First-principles data

When Sb at the P position (SbP) in zinc blende GaP is calculated with DD-RSH-CAM (remark: this charge state isn't settled), the r_min(Sb–Ga), charge state q = +1 is 2.55 Å and the displacement of Sb from the lattice site in charge state +1 is 0.02 Å.